P on N's site next to interstitial Be in wurtzite GaN (P63mc) (charge +1, spin 1/2, about Cs symmetry) was studied in hybrid DFT (HSE06) (remark: this charge is never the stable one), where its net unpaired spin on all beryllium atoms combined equals 0.35 electrons, its net unpaired spin on all gallium atoms combined equals 0.26 electrons, its net unpaired spin on all nitrogen atoms combined equals 0.35 electrons and its net unpaired spin on all phosphorus atoms combined equals 0.04 electrons.